## pre-reaction complex of the gas-phase oxidative addition RhCl3 + N2H4 → Rh(NH2)2Cl3, singlet
PW6B95-D3(BJ)//ωB97X-D3(BJ) results
remark: not checked against measurements; a ground state's spin is unsure
relative enthalpy ΔH at 298 K (isolated reactants taken as zero): -175.4 kJ/mol

## intermediate of the gas-phase oxygen transfer Ir(CH2CHCH2)(CO)3 + N2O → IrO(CH2CHCH2)(CO)3 + N2, singlet, in which the incoming O or N is bound to a CO's carbon
ωB97M-V//ωB97X-D3(BJ) results
remark: not checked against measurements
relative enthalpy ΔH at 298 K (isolated reactants taken as zero): -222.7 kJ/mol

## InBrF2···BBr2F product complex formed by gas-phase ligand exchange between InF3 and BBr3, singlet
ωB97M-V//ωB97X-D3(BJ) results
remark: not checked against measurements
relative enthalpy ΔH at 298 K (isolated reactants taken as zero): -231.6 kJ/mol

## the reactant complex of the gas-phase ligand exchange Ni(tmeda)Cl2 + SiH(CH3)3 → NiH(tmeda)Cl + SiCl(CH3)3, triplet; tmeda: tetramethylethylenediamine
r²SCAN-D4//ωB97X-D3(BJ) results
remark: not checked against measurements
relative enthalpy ΔH at 298 K (isolated reactants taken as zero): -26.8 kJ/mol

## the reactant complex of the gas-phase insertion ScCp2Cl + SiH2 → Sc(SiH2Cl)Cp2, singlet
r²SCAN-D4//ωB97X-D3(BJ) results
remark: not checked against measurements
relative enthalpy ΔH at 298 K (isolated reactants taken as zero): -129.6 kJ/mol

## Hf(C2H5)I3···Al(C2H5)2I product complex formed by gas-phase ligand exchange between HfI4 and Al(C2H5)3, singlet
r²SCAN-D4//ωB97X-D3(BJ) results
remark: not checked against measurements
relative enthalpy ΔH at 298 K (isolated reactants taken as zero): -69.6 kJ/mol

## MoOCl4···CH3CH2OH precursor complex on the gas-phase protolysis pathway to MoO(CH3CH2O)Cl3 + HCl, singlet
PBE0-D3(BJ)//ωB97X-D3(BJ) results
remark: not checked against measurements
relative enthalpy ΔH at 298 K (isolated reactants taken as zero): -63.1 kJ/mol

## reactant complex of the gas-phase protolysis Nb((CH3)3CN)(N(CH3)2)3 + N2H4 → Nb((CH3)3CN)(N(CH3)2)2(NH2NH) + HN(CH3)2, singlet
ωB97M-V//ωB97X-D3(BJ) results
remark: not checked against measurements
relative enthalpy ΔH at 298 K (isolated reactants taken as zero): -38.9 kJ/mol

## reactant complex of the gas-phase ligand exchange Cu(dmap)2 + BCl3 → Cu(dmap)Cl + BCl2OCH(CH2N(CH3)2)(CH3), doublet; dmap: 1-dimethylamino-2-propoxide
r²SCAN-D4//ωB97X-D3(BJ) results
remark: not checked against measurements
relative enthalpy ΔH at 298 K (isolated reactants taken as zero): -162.9 kJ/mol

## intermediate of the gas-phase ligand exchange Ir(EtCp)(cod) + AlCl3 → Ir(cod)Cl + Al(EtCp)Cl2, singlet, with both the old and the new bonds; cod: 1,5-cyclooctadiene
PW6B95-D3(BJ)//ωB97X-D3(BJ) results
remark: not checked against measurements
relative enthalpy ΔH at 298 K (isolated reactants taken as zero): -32.1 kJ/mol

## WCl4···GeH3Cl product complex formed by gas-phase abstraction from WCl5 by GeH3, triplet
r²SCAN-D4//ωB97X-D3(BJ) results
remark: not checked against measurements; strong spin-orbit coupling is left out
relative enthalpy ΔH at 298 K (isolated reactants taken as zero): -159.4 kJ/mol

## the product complex of the gas-phase ligand exchange RuHCl3 + BH3 → RuH2Cl2 + BH2Cl, singlet
PBE0-D3(BJ)//ωB97X-D3(BJ) results
remark: not checked against measurements; a ground state's spin is unsure
relative enthalpy ΔH at 298 K (isolated reactants taken as zero): -148.5 kJ/mol

## reactant-side complex (gas-phase insertion, GaF3 + SiHCl → Ga(SiHClF)F2), singlet
ωB97M-V//ωB97X-D3(BJ) results
remark: not checked against measurements
relative enthalpy ΔH at 298 K (isolated reactants taken as zero): -147.8 kJ/mol

## reactant complex of the gas-phase oxidative addition Rh(C2H4)2(acac) + HF → RhH(C2H4)2(acac)F, singlet; acac: acetylacetonate
PBE0-D3(BJ)//ωB97X-D3(BJ) results
remark: not checked against measurements
relative enthalpy ΔH at 298 K (isolated reactants taken as zero): -41.7 kJ/mol

## reactant complex of the gas-phase oxygen transfer WCp2 + N2O → WOCp2 + N2, triplet
r²SCAN-D4//ωB97X-D3(BJ) results
remark: not checked against measurements; strong spin-orbit coupling is left out
relative enthalpy ΔH at 298 K (isolated reactants taken as zero): -7.9 kJ/mol

## the reactant complex of the gas-phase ligand exchange Co(CH2CHCH2)(CO)3 + Al(C2H5)3 → Co(C2H5)(CO)3 + Al(CH2CHCH2)(C2H5)2, singlet
PBE0-D3(BJ)//ωB97X-D3(BJ) results
remark: not checked against measurements
relative enthalpy ΔH at 298 K (isolated reactants taken as zero): -26.3 kJ/mol

## the reactant complex of the gas-phase ligand exchange ScHBr2 + BH3 → ScH2Br + BH2Br, singlet
PBE0-D3(BJ)//ωB97X-D3(BJ) results
remark: not checked against measurements
relative enthalpy ΔH at 298 K (isolated reactants taken as zero): -255.0 kJ/mol

## product complex of the gas-phase ligand exchange Ni(Me-amd)2 + AlH3 → NiH(Me-amd) + AlH2(Me-amd), singlet; Me-amd: N,N'-dimethylacetamidinate
PW6B95-D3(BJ)//ωB97X-D3(BJ) results
remark: not checked against measurements; spin-contaminated
relative enthalpy ΔH at 298 K (isolated reactants taken as zero): -223.9 kJ/mol

## product complex of the gas-phase ligand exchange Cu(dmap)2 + Al(CH3)2Cl → Cu(dmap)Cl + Al(dmap)(CH3)2, doublet; dmap: 1-dimethylamino-2-propoxide
PW6B95-D3(BJ)//ωB97X-D3(BJ) results
remark: not checked against measurements
relative enthalpy ΔH at 298 K (isolated reactants taken as zero): -244.3 kJ/mol

## GaF2···GeH3F product complex formed by gas-phase abstraction from GaF3 by GeH3, doublet
r²SCAN-D4//ωB97X-D3(BJ) results
remark: not checked against measurements
relative enthalpy ΔH at 298 K (isolated reactants taken as zero): -84.0 kJ/mol

## reactant complex (RC) for the ligand-exchange reaction TaF5 + SiCl(CH3)3 → TaClF4 + SiF(CH3)3 in the gas phase, singlet
ωB97M-V//ωB97X-D3(BJ) results
remark: not checked against measurements
relative enthalpy ΔH at 298 K (isolated reactants taken as zero): -52.4 kJ/mol

## the reactant complex of the gas-phase ligand exchange RuF5 + SiCl4 → RuClF4 + SiCl3F, quartet
PBE0-D3(BJ)//ωB97X-D3(BJ) results
remark: not checked against measurements
relative enthalpy ΔH at 298 K (isolated reactants taken as zero): -61.8 kJ/mol

## entrance-channel complex of the protolysis Al(CH3)2Cl(g) + CH3C(O)OH(g) → Al(CH3C(O)O)(CH3)2(g) + HCl(g), singlet
r²SCAN-D4//ωB97X-D3(BJ) results
remark: not checked against measurements
relative enthalpy ΔH at 298 K (isolated reactants taken as zero): -128.5 kJ/mol

## the reactant complex of the gas-phase protolysis SiH(N(CH3)2)(OH)2 + H2O → Si(N(CH3)2)(OH)3 + H2, singlet
PBE0-D3(BJ)//ωB97X-D3(BJ) results
remark: not checked against measurements
relative enthalpy ΔH at 298 K (isolated reactants taken as zero): -30.7 kJ/mol